Computed values

According to PBE, a V(Ge)[0] center (site 4 of 9) in Ge9 Si1 in Cm (30-atom supercell) has an average displacement of first-nearest-neighbor atoms away from the defect site of -0.310 angstrom and a maximum change in position of a host atom of 0.341 angstrom.
At the PBE level, a neutral O vacancy (next to 3 Sn) in Sn3SiO8 in Cmmm (24-atom cell) shows an average displacement of first-nearest-neighbor atoms away from the defect site of -0.099 angstrom and a maximum change in position of a host atom of 0.174 angstrom.
At the PBEsol level, a V(La)[0] center in F1 La1 Mg2 Te3 in P-6m2 (28-atom supercell, +1.6% in-plane biaxial strain, (0001)-oriented in the ordered crystal's frame) shows an average displacement of first-nearest-neighbor atoms away from the defect site of 0.339 angstrom and a maximum change in position of a host atom of 0.339 angstrom.
At the PBE+D3(BJ) level, a V(Pb)[0] center (site 1 of 2) in I2 Pb1 in P63mc (36-atom supercell) shows an average displacement of first-nearest-neighbor atoms away from the defect site of -0.101 angstrom and a maximum change in position of a host atom of 0.151 angstrom.
At the rVV10 level, a neutral Ge vacancy in SnGeSe2 in Pmc21 (32-atom cell) shows an average displacement of first-nearest-neighbor atoms away from the defect site of -0.010 angstrom and a maximum change in position of a host atom of 0.358 angstrom.
According to r2SCAN, a P(Al)[0] center in Al1 Ga1 P2 in P3m1 (36-atom supercell) has an average displacement of first-nearest-neighbor atoms away from the defect site of 0.027 angstrom and a maximum change in position of a host atom of 0.068 angstrom.
According to r2SCAN, a V(C)[0] center in C3 Si5 in P-43m (32-atom supercell) has an average displacement of first-nearest-neighbor atoms away from the defect site of 0.055 angstrom and a maximum change in position of a host atom of 0.398 angstrom.
At the PBE level, a V(As)[0] center (site 1 of 4) in Al5 As4 P1 in Cm (30-atom supercell) shows an average displacement of first-nearest-neighbor atoms away from the defect site of -0.274 angstrom and a maximum change in position of a host atom of 0.367 angstrom.